At the PBEsol on r2SCAN geometries level, C on O's site (0.9 Å outside the electrode's outer plane; nearest its centre are C at 0.0 Å, Al at 1.9 Å and Mo at 2.0 Å) in a stack of sandwich of non-crystalline Al₂O₃ between molybdenum (110) slabs enriched in oxygen by 6.2 atoms per nm² (remark: atoms' shifts narrowly missed their lab check; one small model of the interface; the stack has a lower, rebuilt form; includes a wider rearrangement of the stack; atoms move off their sites) shows an initial-state Al 2p binding-energy shift caused by the defect (one atom 1.9 Å from the defect's centre) of -0.99 eV, an initial-state Mo 3d binding-energy shift caused by the defect (one atom 2.0 Å from the defect's centre, the lower in value of 2 sorts there) of -0.27 eV, an initial-state Mo 3d binding-energy shift caused by the defect (one atom 2.0 Å from the defect's centre, the higher in value of 2 sorts there) of -0.20 eV, an initial-state Mo 3d binding-energy shift caused by the defect (one atom 2.3 Å from the defect's centre, the lower in value of 2 sorts there) of -0.39 eV, an initial-state Mo 3d binding-energy shift caused by the defect (one atom 2.3 Å from the defect's centre, the higher in value of 2 sorts there) of 0.18 eV and an initial-state O 1s binding-energy shift caused by the defect (one atom 3.0 Å from the defect's centre, the lower in value of 2 sorts there) of -0.21 eV.